Computed values

Within PBEsol, a neutral Ni vacancy defect in hexagonal Mn1 Ni1 P1 (space group P-62m) (27-site supercell) is found to have a density of states within about 0.4 eV of the Fermi level of 0.681 states/eV per atom, a spin polarisation near the Fermi level of -42.33 %, a net spin moment of the cell of 20 μB and a largest spin moment on one atom of 2.317 μB.
Within HSE06@PBE, triclinic Ge5 Pb1 Si3 Sn1 (space group P1) is found to have a calculated band gap of 0.71 eV.
rhombohedral Al4 As2 P1 Sb1 (11-20) (space group R3m) (6.1 Å thick layer) was studied in AM05 (remark: doubtful: it includes the strain energy of another functional's geometry), where its surface energy equals 0.75 J/m².
orthorhombic ordered Mg$_{0.25}$Zn$_{0.75}$O (010) (space group Amm2) (4.0 Å thick layer) was studied in SevenNet-0 (machine-learned potential), where its surface energy equals 2.41 J/m².
Within PBE, an ultrathin sheet of Al4 Ga2 S3 Se3 is found to have an ionization energy of 5.96 eV.
Within SevenNet-l3i5 (machine-learned potential), the (001) surface of CsSeO4 (space group I41/amd) (3.6 Å film) is found to have a surface energy of 0.09 J/m².
A neutral Hf vacancy in Hf2CSn MAX phase (space group P63/mmc) (32-atom cell) was studied in PBEsol, where its density of states within about 0.4 eV of the Fermi level equals 0.300 states/eV per atom.
When NiSi2 (Fm-3m) is measured, a = 5.407 Å (bulk). fluorite-type nickel disilicide was studied in PBEsol, where its lattice constant a equals 5.389 Å.
Within PBEsol+D3(BJ), a sheet of 1T-SnSe2 (space group P-3m1) (1 layer) is found to have an electron effective mass of 0.31 electron masses.
Within LDA, a sheet of InGaS2 (space group R3m) (1 layer) is found to have a formation energy of -0.64 eV per atom.
A Ta dopant on a W site (site 1 of 4) in orthorhombic Ti1 W7 (space group Cmmm) (x_Ta = 14.3%) was studied in PBEsol, where its density of states within about 0.4 eV of the Fermi level equals 0.663 states/eV per atom.
Within PBEsol, Pt8GeSi7 (space group Pm) is found to have a calculated band gap of 0.00 eV.
Within LAK, trigonal ordered Sn$_{0.25}$Si$_{0.75}$ (11-20) (space group P3m1) (6.0 Å thick hydrogen-passivated film) is found to have an electron affinity of 2.77 eV.
monoclinic Cd1 Mg2 O4 Zn1 (010) (space group Cm) (6.7 Å thick layer) was studied in HSE06, where its calculated band gap equals 3.21 eV.
Within rev-vdW-DF2, a neutral Se antisite on the Mo site (next to 6 Se) in hexagonal Mo1 Se1 Te1 (space group P-6m2) (24-site supercell) (remark: doubtful) is found to have a net spin moment of the cell of 0.215 μB and a largest spin moment on one atom of 0.078 μB.
cubic ordered Sn$_{0.375}$Si$_{0.625}$ (space group P-43m) was studied in WC, where its volume equals 25.4 Å³ per atom.